Computed values

When bulk GaP (F-43m) in which 3.12% of the gallium sites are occupied by indium (impurity density 7.7×10²⁰ cm⁻³) (periodic impurity array (q = 0), undoped r2SCAN latt. params., site sym. -43m) is calculated with DFT (r2SCAN) (remark: not checked against measurements), the mean In nearest-neighbour bond length is 2.497 Å, the magnitude of the In off-centring from the lattice site is 0.00 Å and the mean NN distance dNN of the replaced atom (undoped host) is 2.361 Å. When In-substituted AlN (P63mc, Al-site dopant fraction 2.78%, dopant concentration 1.3×10²¹ cm⁻³) (periodic impurity array (q = 0), undoped r2SCAN latt. params., site sym. 3m) is calculated with DFT (r2SCAN) (remark: not checked against measurements), the mean In nearest-neighbour bond length is 2.090 Å, the shortest bond length around In is 2.082 Å, the max. In NN distance is 2.113 Å, the magnitude of the In off-centring from the lattice site is 0.01 Å and the mean NN distance dNN of the replaced atom (undoped host) is 1.891 Å.